First-principles data

When a native Na interstitial (Naᵢ) in cubic ordered Na₁.₅Li₀.₅MoO₄ [P4₃32] is calculated with DFT (r2SCAN), the Na binding energy (one added atom) is -0.47 eV, the single-Na insertion potential is -0.47 V, the relaxation volume of one Na interstitial is 25.0 Å^3, the Na-induced change in net cell magnetic moment (one atom added) is 1 Bohr magnetons and the onset potential for sodium insertion is -0.47 V. When a native Na interstitial (Naᵢ) in triclinic Na₄MoO₅ [P1̄] is calculated with DFT (r2SCAN), the Na binding energy (one added atom) is -0.40 eV, the single-Na insertion potential is -0.40 V, the relaxation volume of one Na interstitial is 41.9 Å^3 and the Na-induced change in net cell magnetic moment (one atom added) is 1 Bohr magnetons.